DFT results

Within r²SCAN, Zr3Co2Ru (space group Cmmm) is found to have a N(E_F) of 0.51 per eV per atom.